crystal, symmetry, case, method, remark, surface energy [J m-2]
Hg4MgSTe4(010) surface, Imm2, film thickness 9.1 Å, mBEEF, doubtful: it includes the strain energy of another functional's geometry, 0.14
K2Se3Te(001) surface, P21/c, film thickness 6.3 Å, HSE, -, 0.09